Simulation summary

## CCCC adsorbed on Ir(211)
rev-vdW-DF2 results
shortest bond from adsorbate C to surface Ir: 2.01 Å
longest C-C bond length within the adsorbate: 1.49 Å

## polar Pca2₁ phase of ZrO$_2$ with 6.25 cat.% Sr and compensating vacancies on 3.12% of O sites, the Sr filling adjacent cation planes perpendicular to b in turn, cell and ions relaxed to zero stress, Zr$_{30}$Sr$_2$O$_{62}$ cell, single-domain state, 1 along the long axis, 3 along P measured from the fluorite phase
DFT-HSE06 results
remark: not checked against measurements
elastic constant C11: 289 GPa
elastic constant C22: 348 GPa
elastic constant C33: 363 GPa
elastic constant C23: 116 GPa
elastic constant C13: 85 GPa
elastic constant C12: 114 GPa

## elementary step cyclo[CH$_2$CH$_2$CH$_2$CH$_2$CH]_ads → cyclo[CH$_2$CH$_2$CH$_2$CHCH]_ads + H_ads at the Si-terminated NbSi$_2$(10-12) surface
harmonic transition-state theory on RPBE//rev-vdW-DF2 results
log10 of the forward rate constant in s⁻¹ (200 °C): 1.2
log10 of the forward rate constant in s⁻¹ (300 °C): 3.3
log10 of the forward rate constant in s⁻¹ (400 °C): 4.7
log10 of the backward rate constant in s⁻¹ (300 °C, per site at unit coverages): 6.0

## single gas-phase pair of neutral Ar and Ag atoms, lowest state found, head-on (180° c.m. scattering), c.m. energies
scalar-relativistic r2SCAN results
remark: not checked against measurements
distance of closest approach (at 1000 eV): 0.577 Å
distance of closest approach (at 3000 eV): 0.3923 Å